When trigonal In2Ga2As3Sb (P3m1, trigonal) (+1% biaxial strain in the (0001) plane) is calculated with DFT (r2SCAN), the (0001) out-of-plane strain is -0.426 %.

When hexagonal vanadium(II) selenide (P6_3/mmc, hexagonal) (-2.4% biaxial strain in the (0001) plane) is calculated with DFT (r2SCAN) (remark: not the ground state), the (0001) out-of-plane strain is 1.998 %.

When trigonal In2ZrF6 (P-3m1, trigonal) (-2.4% biaxial strain in the (0001) plane) is calculated with r²SCAN+rVV10, the (0001) out-of-plane strain is 2.567 %.

We ran r²SCAN+D3(BJ) on MoSTe (R3m) (+2% biaxial strain in the (0001) plane) and found that its (0001) out-of-plane strain is -1.176 %.

When InGaAl2N4 (R-3m) (-1% biaxial strain in the (0001) plane) is calculated with DFT (r2SCAN), the (0001) out-of-plane strain is 0.308 %.

When trigonal BaSrCa2O2Te2 (P3m1, trigonal) (+3.6% biaxial strain in the (0001) plane) is calculated with DFT (r2SCAN), the (0001) out-of-plane strain is -3.773 %.

We ran DFT (r2SCAN) on rhombohedral SnSi7 (R3m, rhombohedral) (-3% biaxial strain in the (0001) plane) and found that its (0001) out-of-plane strain is 1.502 %.

When rhombohedral Rb3NbSeTe3 (R3m, rhombohedral) (+1.2% biaxial strain in the (0001) plane) is calculated with DFT (r2SCAN), the (0001) out-of-plane strain is -0.766 %.

We ran DFT (r2SCAN) on rhombohedral Ca2LaTaO6 (R-3, rhombohedral) (-1.6% biaxial strain in the (0001) plane) and found that its (0001) out-of-plane strain is 1.303 %.

We ran hybrid DFT (HSE06) on trigonal SrBiAsO6 (P312, trigonal) (-2.4% biaxial strain in the (0001) plane) and found that its (0001) out-of-plane strain is 2.154 %.

We ran DFT (r2SCAN) on hexagonal ScPt2Zn3 (P6/mmm, hexagonal) (-0.5% biaxial strain in the (0001) plane) and found that its (0001) out-of-plane strain is 0.353 %.

We ran hybrid DFT (HSE06) on trigonal In3AlAs4 (P3m1, trigonal) (+1.5% biaxial strain in the (0001) plane) and found that its (0001) out-of-plane strain is -0.731 %.

We ran DFT (r2SCAN) on BaCrF6 (R-3m) (-0.5% biaxial strain in the (0001) plane) and found that its (0001) out-of-plane strain is 0.257 %.

We ran DFT (r2SCAN) on trigonal scandium oxysulphide (P-3m1, trigonal) (-1.5% biaxial strain in the (0001) plane) and found that its (0001) out-of-plane strain is 1.194 %.

When laitakarite (Bi4Se3) (R-3m) (+1% biaxial strain in the (0001) plane) is calculated with r²SCAN+D3(BJ), the (0001) out-of-plane strain is -1.367 %.

We ran DFT (r2SCAN) on trigonal V5Mo (P-3m1, trigonal) (+2.4% biaxial strain in the (0001) plane) and found that its (0001) out-of-plane strain is -3.827 %.

When rhombohedral In5N2P2As (R3m, rhombohedral) (+0.8% biaxial strain in the (0001) plane) is calculated with DFT (r2SCAN), the (0001) out-of-plane strain is -0.495 %.

When Pb4SnS4Se (R-3m) (-2% biaxial strain in the (0001) plane) is calculated with DFT (r2SCAN), the (0001) out-of-plane strain is 2.047 %.

When Zn3S2Te (P3m1) (-1% biaxial strain in the (0001) plane) is calculated with DFT (r2SCAN), the (0001) out-of-plane strain is 0.607 %.

When rhombohedral manganese(II) metasilicate (R-3, rhombohedral) (+1.6% biaxial strain in the (0001) plane) is calculated with hybrid DFT (HSE06), the (0001) out-of-plane strain is -1.014 %.

When FrBe2BO3F2 (R32) (+2% biaxial strain in the (0001) plane) is calculated with DFT (r2SCAN), the (0001) out-of-plane strain is -2.203 %.

When rhombohedral MgCd4Se5 (R3m, rhombohedral) (+2.4% biaxial strain in the (0001) plane) is calculated with hybrid DFT (HSE06), the (0001) out-of-plane strain is -1.933 %.

When rhombohedral NaScAg2Cl6 (R3, rhombohedral) (+0.75% biaxial strain in the (0001) plane) is calculated with DFT (r2SCAN), the (0001) out-of-plane strain is -0.948 %.

When rhombohedral stannic sulfide (R-3m, rhombohedral) (-0.8% biaxial strain in the (0001) plane) is calculated with r²SCAN+D3(BJ), the (0001) out-of-plane strain is 0.573 %.

We ran rVV10 on SnSeTe (P-3m1) (-3% biaxial strain in the (0001) plane) and found that its (0001) out-of-plane strain is 7.293 %.

We ran DFT (r2SCAN) on hexagonal Sc2AsTe (P6_3/mmc, hexagonal) (-1% biaxial strain in the (0001) plane) and found that its (0001) out-of-plane strain is 0.768 %.

We ran DFT (r2SCAN) on MgCdO2 (R-3m) (-1% biaxial strain in the (0001) plane) and found that its (0001) out-of-plane strain is 0.669 %.

We ran DFT (r2SCAN) on rhombohedral Ni3AgAu2In6 (R-3, rhombohedral) (+3% biaxial strain in the (0001) plane) and found that its (0001) out-of-plane strain is -1.902 %.

We ran r²SCAN+D3(BJ) on 4Hb-TaS2 (P63/mmc) (-0.5% biaxial strain in the (0001) plane) and found that its (0001) out-of-plane strain is 0.164 %.

We ran DFT (r2SCAN) on rhombohedral ScAlN2 (R3m, rhombohedral) (+3% biaxial strain in the (0001) plane) and found that its (0001) out-of-plane strain is -1.700 %.

When Ti2W3 (R-3m) (+2% biaxial strain in the (0001) plane) is calculated with DFT (r2SCAN), the (0001) out-of-plane strain is -2.089 %.

When trigonal Cd3ZnS3Te (P3m1, trigonal) (-1.5% biaxial strain in the (0001) plane) is calculated with DFT (r2SCAN), the (0001) out-of-plane strain is 1.154 %.